Ba3Si6O12N2 in P-3 was studied in r2SCAN, where its theoretical density equals 4.18 g/cm3, its E_hull (compound itself excluded from the hull) equals -14 meV per atom and its E_coh per atom equals 6.31 eV/atom.
The (21-31) facet of beta-TeO3 was studied in r2SCAN, where its valence band maximum below the vacuum level equals 6.3 eV.
Within r2SCAN, MgAl in I41/amd is found to have a modulus of elasticity in shear of 30 GPa and a Young modulus of 78 GPa.
Within r2SCAN, the (105) surface of Fe4Pt in I4/mmm is found to have a work function Φ of 4.8 eV.